crystal & space group & system & method & remark & lattice thermal conductivity suppression (1 − κL/κL,0) at room temperature [%] & extra thermal resistivity at room temperature [m K/kW] \\
\hline
α-Ga2O3 & R-3c & Mg on Ga's site, charge +1, no free-carrier scattering, 1e20 defects/cm³, averaged over directions & r²SCAN + T-matrix and Boltzmann transport & this method missed its lab check on dopants that give free carriers; the defect's scattering is probably a little low & 14 & 9.9 \\
ZnO & - & Sb_Zn, q = +2, S = 1/2, no electron-phonon scattering, defect density 1e20 cm⁻³, orientational average & r²SCAN + T-matrix and Boltzmann transport & this method missed its lab check on dopants that give free carriers; the defect's scattering is probably a little low; leaves out scattering by the defect's spin or reorientation & 61 & 32 \\
diamond cubic Si & Fd-3m & Rh on Si's site, neutral, 1 unpaired electron, 1e20 defects/cm³ & HSE06 (partly with r²SCAN force constants) + T-matrix and Boltzmann transport & the same calculation in r2SCAN missed its lab check; leaves out scattering by the defect's spin or reorientation; rough, as its electronic state depends on the k-points & 76 & 18 \\
3C-SiC & - & Cu_C, neutral defect with 3 unpaired electrons, concentration 1 × 10²⁰ cm⁻³ & HSE06 (partly with r²SCAN force constants) + T-matrix and Boltzmann transport & the same calculation in r2SCAN missed its lab check; leaves out scattering by the defect's spin or reorientation; may not be converged in the phonon mesh; from a small supercell, whose images affect the defect strongly & 61 & 2.8 \\